Computed values

compound, system, functional, remark, kt2 (electromechanical coupling) [%]
wurtzite GaN with Mg on 16.7% of the cation sites and Sn on 16.7% of the cation sites, "stress-free, one quasi-random Ga32Mg8Sn8N48 cell", HSE06, not checked against measurements, 3.4
wurtzite-structure ZnO with 2.08% cation-site occupancy by cerium and 2.08% charge-compensating metal-site vacancies, "zero external stress, random alloy modelled by one Zn46CeO48 SQS", PBEsol, not checked against measurements, 7.3
"wurtzite ZnO alloyed with Na and Y at 16.7% and 16.7% of the cation sites, respectively", "zero external stress, random alloy modelled by one Zn32Na8Y8O48 SQS", PBEsol, not checked against measurements; functionals disagree widely, 21.8